Calculated properties

crystal; space group; system; theory; remark; result; observed
χ-WCo3; -; +1.6% isotropic strain within the (10-10) plane; PBEsol+DMFT; -; "largest persistent d-electron local moment in the paramagnet 0.235 μB; instantaneous d-shell moment (maximum over sites) 1.465 μB; m*/m_band 1.517"; -
BeHg3S4; P-43m, #215; -; DFT-r2SCAN; doubtful: two programs disagree under PBEsol; E_f -0.4 eV atom⁻¹; -
Fe2Pt3Pd2; C2/m, #12; parallel spins; SCAN+rVV10; -; magnetic moment per atom 1.1 μB per atom; -
Cu2SO3; P21/c, #14; -1.6% isotropic strain within the (010) plane; DFT-PBEsol; -; electron band mass 1.67 mₑ; -
Ta2NbMo5; I4/mmm, #139; -; DFT-r2SCAN; -; "near-Fermi-level density of states (DOS, window half-width ≈ 0.2 eV) 0.510 states/eV per atom; Hill-averaged shear modulus GH 102.0 GPa; polycrystalline Young's modulus (Hill) 268.8 GPa; elastic stiffness c11 370.3 GPa; elastic stiffness c12 216.0 GPa; elastic stiffness c13 150.7 GPa"; -
NiAg7; I4/mmm, #139; -; DFT-r2SCAN; -; E_f 0.1 eV atom⁻¹; -
Sr4Au3Sb; I4/mmm, #139; +1% isotropic strain within the (001) plane; DFT-PBEsol; -; volume 28 A^3/atom; -
B1 barium oxide; -; -; N12; -; K0 75 GPa; bulk modulus = 66.2 GPa (halite, 298 K, isothermal, K' fixed at 5.7)
Pt5NiPdSi2; I-4m2, #119; -; DFT-r2SCAN; -; "cell parameter a 3.888 Å; c-axis length 18.87 Å; mass density 13.93 g/cm^3; avg. NN distance rNN 2.430 Å; distance from silicon to the closest atom in its first coordination shell 2.384 Å; d_max from Si to its first coordination shell 2.413 Å"; -
ilmenite-type cobalt titanate; -; -; DFT-PBEsol; not the ground state; magnetic moment per atom 0.0 μB per atom; -
MoSn3Se8; -; atomically thin sheet; DFT-PBEsol; not the ground state; "avg. NN distance rNN 2.618 Å; out-of-plane distance between the outermost atoms 3.340 Å; cell parameter a 3.652 Å; unit-cell parameter b 13.37 Å; average distance from the Mo site to its 6 nearest neighbors 2.552 Å"; -
Ti2Co8Zn3InGa2; I4/mmm, #139; -; DFT-PBEsol; -; near-Fermi-level density of states (DOS, window half-width ≈ 0.4 eV) 0.505 states/eV per atom; -